Computed values

| Compound | Symmetry | Case | Functional | Theoretical band gap [eV] |
|---|---|---|---|---|
| InGa3Se3S | Pm | nanosheet, 2 layers | HSE06+D3 | 2.4 |